First-principles data

Formula	Space group	Method	Result
ordered ZnS0.8Se0.2	R3m, no. 160	Stillinger-Weber (force field)	second-order elastic constant C44 25.39 GPa
Co3Au3PdZn	P4mm, no. 99	MACE-MPA-0 (machine-learned potential)	second-order elastic constant C44 76.60 GPa
ordered MgSe0.75Te0.25	P3m1, no. 156	PET-MAD-S 1.6 (machine-learned potential)	second-order elastic constant C44 13.94 GPa; Voigt-Reuss-Hill Poisson ratio ν_VRH 0.339; longitudinal sound speed in the polycrystalline material 4.379 km s⁻¹; transverse acoustic velocity v_T in polycrystalline form 2.160 km s⁻¹; Debye temperature from elastic constants 237.5 K
GeSc2Te4	I-4m2, no. 119	SevenNet-0 (machine-learned potential)	second-order elastic constant C44 13.83 GPa
Nb3Co3Ge2Si	P-62m, no. 189	PET-OMat-S (machine-learned potential)	second-order elastic constant C44 120.0 GPa; Voigt-Reuss-Hill Poisson ratio ν_VRH 0.301; longitudinal sound speed in the polycrystalline material 6.070 km s⁻¹; transverse acoustic velocity v_T in polycrystalline form 3.238 km s⁻¹; Debye temperature from elastic constants 445.7 K
MnFeNi6	P4/mmm, no. 123	SevenNet-l3i5 (machine-learned potential)	second-order elastic constant C44 109.2 GPa
TaHf2Si3C6	P3m1	PET-MAD-S 1.6 (machine-learned potential)	second-order elastic constant C44 49.29 GPa; Voigt-Reuss-Hill Poisson ratio ν_VRH 0.294; longitudinal sound speed in the polycrystalline material 6.358 km s⁻¹; transverse acoustic velocity v_T in polycrystalline form 3.434 km s⁻¹; Debye temperature from elastic constants 488.0 K
La2MnAlO6	P4/mmm, no. 123	MACE-MPA-0 (machine-learned potential)	second-order elastic constant C44 101.1 GPa